Simulation summary

## A-site-ordered perovskite LaRu$_{4}$Cu$_{3}$O$_{12}$, P$_{O}$, 1 in 24
MACE-MPA-0 (machine-learned potential) results
energy of substitution: 2.21 eV

## GaAl5PAs5 [Pmm2], Ge substituting for P, 1 in 4
GGA-PBEsol results
energy of substitution: 1.80 eV

## monoclinic Co-Rh-Pd compound Co$_{2}$RhPd$_{12}$ [C2/m]
SevenNet-0 (machine-learned potential) results
ΔH$_{f}$: 0.03 eV per atom

## rhombohedral Mg-Pd-Au compound Mg$_{4}$PdAu$_{2}$(0001) [R$\bar{3}$m], 21.9 Å film
HSEsol results
remark: doubtful: it includes the strain energy of another functional's geometry
surface energy per unit area: 0.88 J m-2

## VMoNbS6 [Cm], sheet, 1 layer
r²SCAN results
remark: doubtful: it includes the strain energy of another functional's geometry
ΔH$_{f}$: -1.06 eV per atom

## tetragonal Mg-Pd-Bi compound Mg$_{4}$Pd$_{5}$Bi [P4/mmm]
GGA-PBEsol results
volume: 16.6 Å3/atom

## Sr2CuO2At [R-3m], Cd substituting for Cu, 1 in 4
DFT-LDA results
remark: doubtful: the moment doesn't fit the electron count, so bands are partly filled on this k-mesh
theoretical maximum bandgap in the neighbourhood of the Fermi energy: 1.213 eV
theoretical E$_{gap}$ (HOMO-LUMO): 0.000 eV

## Mg2Pt4Pd2B [I4/mmm], (101) surface, 13.9 Å film
GGA-PBEsol results
remark: doubtful
N(E) within ~0.2 eV of E$_{F}$: 0.548 states/eV per atom

## tetragonal La$_{2}$AgCu$_{3}$As$_{4}$ (lanthanum silver copper arsenide) [P$\bar{4}$m2]
HSE results
N(E) within ~0.4 eV of E$_{F}$: 0.131 states/eV per atom

## monoclinic Pd-Au-Al compound Pd$_{2}$Au$_{8}$Al [C2/m]
PET-MAD-S 1.6 (machine-learned potential) results
G$_{VRH}$: 21.41 GPa
Hill-averaged Young's modulus: 60.69 GPa
VRH Poisson's ratio: 0.418
longitudinal wave velocity of the polycrystalline aggregate: 3.055 km/s
isotropic aggregate V$_{S}$: 1.149 km/s
θ$_{D}$ from elastic constants: 151.2 K

## tetragonal Mo-Rh-Al compound MoRh$_{2}$Al(110) [P4/mmm], 9.9 Å film
v2-sregTM results
workfunction: 4.66 eV

## tetragonal Mg-La-In compound Mg$_{6}$LaIn$_{2}$ [P4/mmm]
HSE results
N(E) within ~0.4 eV of E$_{F}$: 0.315 states/eV per atom

## orthorhombic GaAlAsSb [Pmm2]
SevenNet-l3i5 (machine-learned potential) results
volume: 26.6 Å3/atom

## orthorhombic La-Ga-Sn compound La$_{4}$GaSn$_{3}$ [Pmm2], Zn$_{Sn}$ (site 2 of 3), 1 in 12
HSE results
energy of substitution: 1.74 eV

## Mn2CoNi [I-4m2], (100) surface, 3.5 Å film
GGA-PBEsol results
workfunction: 3.86 eV

## orthorhombic In$_{4}$GaTe$_{5}$ (indium gallium telluride) [Immm]
r²SCAN results
volume: 29.3 Å3/atom

## orthorhombic HgZn$_{3}$O$_{4}$ (mercury zinc oxide) [Pmn2$_{1}$], Bi$_{Hg}$, 1 in 4
HSE results
theoretical maximum bandgap in the neighbourhood of the Fermi energy: 1.385 eV
theoretical E$_{gap}$ (HOMO-LUMO): 0.000 eV

## SrNb5O8 [P4/m], Ta substituting for Nb (4-fold site), 1 in 10
MS1 results
N(E) within ~0.4 eV of E$_{F}$: 0.166 states/eV per atom

## monoclinic Cs$_{4}$PtO$_{4}$ (cesium platinum oxide) [C2/m]
SG4 results
N(E) within ~0.2 eV of E$_{F}$: 1.298 states/eV per atom

## cubic Ti$_{4}$Rh$_{4}$AsP$_{3}$ [P$\bar{4}$3m]
PET-OMAD-S (machine-learned potential) results
isotropic aggregate V$_{S}$: 3.022 km/s
θ$_{D}$ from elastic constants: 403.8 K

## Nb2Te3 [P21/m]
mBEEF results
N(E) within ~0.4 eV of E$_{F}$: 0.485 states/eV per atom

## triclinic BaCoP$_{2}$O$_{7}$ [P$\bar{1}$], Ge$_{P}$ (site 1 of 2), 1 in 12
HISS results
remark: doubtful
theoretical maximum bandgap in the neighbourhood of the Fermi energy: 2.729 eV

## orthorhombic K$_{2}$Li$_{4}$AsSb [Pmm2]
HSE results
theoretical maximum bandgap in the neighbourhood of the Fermi energy: 1.300 eV
theoretical E$_{gap}$ (HOMO-LUMO): 1.300 eV

## InGaAl3Sb5 [Imm2]
GGA-PBEsol results
electron band mass: 0.06 m0